Simulation summary

- Ba2FeSnO6 (space group Fm-3m): r²SCAN+U states at the Fermi level per eV per atom of its element (Ba 5d) 0.003, states at the Fermi level per eV per atom of its element (Fe 3d) 0.29, states at the Fermi level per eV per atom of its element (Sn 5s) 0.002, states at the Fermi level per eV per atom of its element (Sn 5p) 0.030, states at the Fermi level per eV per atom of its element (O 2p) 0.27
- CrNb3Se6 (space group P6_322, no. 182): DFT (r2SCAN) states at the Fermi level per eV per atom of its element (Cr 3d) 0.57, states at the Fermi level per eV per atom of its element (Nb 4d) 0.37, states at the Fermi level per eV per atom of its element (Se 4p) 0.074
- HfRhZn11 (space group C2/m): DFT (r2SCAN) states at the Fermi level per eV per atom of its element (Hf 5d) 1.23, states at the Fermi level per eV per atom of its element (Rh 4d) 0.57, states at the Fermi level per eV per atom of its element (Zn 3d) 0.009
- vanadium monophosphide (VP) (space group Pnma, no. 62): DFT (r2SCAN) states at the Fermi level per eV per atom of its element (V 3d) 0.61, states at the Fermi level per eV per atom of its element (P 3p) 0.074
- Ca3Ni4Ga4 (space group I-43m, no. 217): DFT (r2SCAN) states at the Fermi level per eV per atom of its element (Ca 3d) 0.25, states at the Fermi level per eV per atom of its element (Ni 3d) 0.37, states at the Fermi level per eV per atom of its element (Ga 4s) 0.051, states at the Fermi level per eV per atom of its element (Ga 4p) 0.37
- Au8Sn3Bi3 (space group C2/m, no. 12): DFT (r2SCAN) states at the Fermi level per eV per atom of its element (Au 5d) 0.095, states at the Fermi level per eV per atom of its element (Sn 5s) 0.083, states at the Fermi level per eV per atom of its element (Sn 5p) 0.54, states at the Fermi level per eV per atom of its element (Bi 6s) 0.018, states at the Fermi level per eV per atom of its element (Bi 6p) 0.58
- Ti3CuC (space group Cmcm, no. 63): DFT (r2SCAN) states at the Fermi level per eV per atom of its element (Ti 3d) 0.77, states at the Fermi level per eV per atom of its element (Cu 3d) 0.13, states at the Fermi level per eV per atom of its element (C 2p) 0.050
- LaAl12 (space group I4/mmm, no. 139): DFT (r2SCAN) states at the Fermi level per eV per atom of its element (La 5d) 0.69, states at the Fermi level per eV per atom of its element (La 4f) 0.14, states at the Fermi level per eV per atom of its element (Al 3p) 0.25
- Y5Pt4 (space group Pnma, no. 62): DFT (r2SCAN) states at the Fermi level per eV per atom of its element (Y 4d) 0.85, states at the Fermi level per eV per atom of its element (Pt 5d) 0.13
- Y6Te3Se2S (space group C2/m, no. 12): r²SCAN+rVV10 states at the Fermi level per eV per atom of its element (Y 4d) 0.51, states at the Fermi level per eV per atom of its element (Te 5s) 0.005, states at the Fermi level per eV per atom of its element (Te 5p) 0.058, states at the Fermi level per eV per atom of its element (Se 4p) 0.029, states at the Fermi level per eV per atom of its element (S 3p) 0.023
- SrNiAlSi2 (space group I-4m2): DFT (r2SCAN) states at the Fermi level per eV per atom of its element (Sr 4d) 0.32, states at the Fermi level per eV per atom of its element (Ni 3d) 0.41, states at the Fermi level per eV per atom of its element (Al 3p) 0.069, states at the Fermi level per eV per atom of its element (Si 3p) 0.21
- La2Pd3AlSn4 (space group P-4m2): DFT (r2SCAN) states at the Fermi level per eV per atom of its element (La 5d) 0.54, states at the Fermi level per eV per atom of its element (La 4f) 0.093, states at the Fermi level per eV per atom of its element (Pd 4d) 0.18, states at the Fermi level per eV per atom of its element (Al 3p) 0.13, states at the Fermi level per eV per atom of its element (Sn 5s) 0.031, states at the Fermi level per eV per atom of its element (Sn 5p) 0.32
- Sr3Pd2As4 (space group C2/m, no. 12): DFT (r2SCAN) states at the Fermi level per eV per atom of its element (Sr 4d) 0.27, states at the Fermi level per eV per atom of its element (Pd 4d) 0.41, states at the Fermi level per eV per atom of its element (As 4s) 0.015, states at the Fermi level per eV per atom of its element (As 4p) 0.50
- Cu3Ni3Se8 (space group R-3m): DFT (r2SCAN) states at the Fermi level per eV per atom of its element (Cu 3d) 0.35, states at the Fermi level per eV per atom of its element (Ni 3d) 0.43, states at the Fermi level per eV per atom of its element (Se 4p) 0.63
- Th2Rh6B (space group Fm-3m): DFT (r2SCAN) states at the Fermi level per eV per atom of its element (Th 6d) 0.18, states at the Fermi level per eV per atom of its element (Th 5f) 0.055, states at the Fermi level per eV per atom of its element (Rh 4d) 0.93, states at the Fermi level per eV per atom of its element (B 2p) 0.13
- LaPd2ZnGa (space group I-4m2, no. 119): DFT (r2SCAN) states at the Fermi level per eV per atom of its element (La 5d) 0.80, states at the Fermi level per eV per atom of its element (La 4f) 0.12, states at the Fermi level per eV per atom of its element (Pd 4d) 0.20, states at the Fermi level per eV per atom of its element (Zn 3d) 0.008, states at the Fermi level per eV per atom of its element (Ga 4s) 0.073, states at the Fermi level per eV per atom of its element (Ga 4p) 0.69